First-principles data

According to HSE06 hybrid DFT, Sn₄NiRu in No. 166 has a density of states within about 0.2 eV of the Fermi level of 0.358 states/eV per atom.
According to DFT (PBEsol), VTi₂Si₂ in No. 127 has a density of states within about 0.2 eV of the Fermi level of 0.541 states/eV per atom.
At the MS2 level, TiIr in Cmmm (+0.75% biaxial strain in the (001) plane) shows a density of states within about 0.2 eV of the Fermi level of 0.648 states/eV per atom and a mean Fermi velocity of 3.580 10⁵ m/s.
According to WC, Ti2Mo2Rh in I4/mmm has a density of states within about 0.2 eV of the Fermi level of 0.475 states/eV per atom.
According to DFT-LDA, VZrSe₂Te₂ in No. 156 has a density of states within about 0.2 eV of the Fermi level of 0.554 states/eV per atom, a spin polarisation near the Fermi level of 11.54 % and a largest spin moment on one atom of 0.840 μB.
At the r2SCAN meta-GGA level, MoWNb₂ in No. 12 shows a density of states within about 0.2 eV of the Fermi level of 0.645 states/eV per atom, a mean Fermi velocity of 7.020 10⁵ m/s, a Drude plasma energy (mean over directions) of 8.019 eV and a resistivity times mean free path, ρλ (mean over directions) of 6.717 10⁻¹⁶ Ω m².
At the HSE06 hybrid DFT level, BaCaMo2N2 in P-4m2 shows a density of states within about 0.2 eV of the Fermi level of 0.262 states/eV per atom.
At the r2SCAN meta-GGA level, D022 Pd₃V (-2% isotropic strain within the (001) plane) shows a density of states within about 0.2 eV of the Fermi level of 0.713 states/eV per atom, a mean Fermi velocity of 3.777 10⁵ m/s, a spin polarisation near the Fermi level of 39.87 %, a largest spin moment on one atom of 1.213 μB, an energy relative to the unstrained cell of 7.568 meV/atom and a mean in-plane stress, positive in tension of -4.554 GPa.
According to DFT (PBEsol), ScLaSe₂ in No. 123 has a density of states within about 0.2 eV of the Fermi level of 0.707 states/eV per atom, a mean Fermi velocity of 5.343 10⁵ m/s, a shear modulus (Hill average) of 30.47 GPa, a Young's modulus (Hill average) of 81.04 GPa, an elastic constant C11 of 121.1 GPa and an elastic constant C12 of 96.71 GPa.
At the DFT (PBEsol) level, YN2 in C2/c (on the lattice of LaN2) shows a density of states within about 0.2 eV of the Fermi level of 0.463 states/eV per atom, a Drude plasma energy (mean over directions) of 4.490 eV and a resistivity times mean free path, ρλ (mean over directions) of 12.39 10⁻¹⁶ Ω m².
At the optB88-vdW level, Ag5In in P-62m shows a density of states within about 0.2 eV of the Fermi level of 0.287 states/eV per atom.
According to optB86b-vdW, Mg2Y3Lu in P4/mmm has a density of states within about 0.2 eV of the Fermi level of 1.389 states/eV per atom.
According to DFT (PBEsol), Cr₂V in No. 227 has a density of states within about 0.2 eV of the Fermi level of 1.355 states/eV per atom.
According to HSE06 hybrid DFT, V₃TaGe₂C₂ in No. 156 has a density of states within about 0.2 eV of the Fermi level of 0.326 states/eV per atom.
At the PBEsol+SOC level, AgIrCuAl3 in P2/m (on the lattice of RuIrCuAl3) shows a density of states within about 0.2 eV of the Fermi level of 0.352 states/eV per atom.
According to optPBE-vdW, ZnTiGe in No. 187 has a density of states within about 0.2 eV of the Fermi level of 0.780 states/eV per atom, a mean Fermi velocity of 2.815 10⁵ m/s, a Drude plasma energy (mean over directions) of 3.736 eV, a Drude plasma energy (in the basal plane) of 3.453 eV, a Drude plasma energy (along c) of 4.245 eV and a resistivity times mean free path, ρλ (mean over directions) of 12.80 10⁻¹⁶ Ω m².
At the r2SCAN+rVV10 level, TiNiCuAl in F-43m (+1% biaxial strain in the (001) plane, other dimensions held) shows a density of states within about 0.2 eV of the Fermi level of 0.488 states/eV per atom, a mean Fermi velocity of 3.276 10⁵ m/s, an energy relative to the unstrained cell of 2.865 meV/atom and a mean in-plane stress, positive in tension of 3.469 GPa.
According to rVV10, SnZrS₂Te₂ in No. 156 (+1.5% strain applied along the [112̄0] axis) has a density of states within about 0.2 eV of the Fermi level of 0.276 states/eV per atom, an energy relative to the unstrained cell of 1.252 meV/atom and a uniaxial stress, positive in tension of 0.823 GPa.
According to DFT (PBEsol), Sn₂Au in No. 58 (+1.5% isotropic strain within the (010) plane) has a density of states within about 0.2 eV of the Fermi level of 0.403 states/eV per atom and a mean in-plane stress, positive in tension of 1.076 GPa.
According to r2SCAN meta-GGA, GaMg₂ in No. 194 has a density of states within about 0.2 eV of the Fermi level of 0.351 states/eV per atom, a Drude plasma energy (mean over directions) of 7.469 eV, a Drude plasma energy (in the basal plane) of 7.607 eV, a Drude plasma energy (along c) of 7.185 eV, a resistivity times mean free path, ρλ (mean over directions) of 10.10 10⁻¹⁶ Ω m² and a resistivity times mean free path, ρλ (in the basal plane) of 10.08 10⁻¹⁶ Ω m².
At the BLYP level, Hf3TiP4 in P3m1 (at 5 GPa) shows a density of states within about 0.2 eV of the Fermi level of 0.325 states/eV per atom.
According to rSCAN, SnCdAsSb in No. 160 has a density of states within about 0.2 eV of the Fermi level of 0.041 states/eV per atom.
According to r2SCAN+D3(BJ), H₂Hg₂O₃ in No. 164 has a density of states within about 0.2 eV of the Fermi level of 0.216 states/eV per atom.
According to LDA (VWN), chromium monosulfide in No. 194 (cell parameters taken from CrSe) has a density of states within about 0.2 eV of the Fermi level of 0.551 states/eV per atom, a mean Fermi velocity of 2.682 10⁵ m/s, a spin polarisation near the Fermi level of 66.53 % and a largest spin moment on one atom of 3.642 μB. When unstrained CrS (monoclinic, C2/c) is measured, the ordered moment is 3.4 μB (for Cr, neutron diffraction).